Calculated properties

Q: What does rev-vdW-DF2 give for TaNI3 adsorbed on N-terminated ε-TaN(10-11) (remark: some starts fell apart, so it may be short-lived)?
A: The d(Ta_ads–N_surf), shortest is 2.04 Å, the shortest Ta_ads–Ta_surf distance is 2.71 Å, the d(I_ads–Ta_surf), shortest is 2.97 Å, the d(N_ads–Ta_surf), shortest is 2.06 Å, the longest Ta–I bond in the adsorbed species is 3.25 Å and the Ta-N bond length of the adsorbed species is 1.91 Å.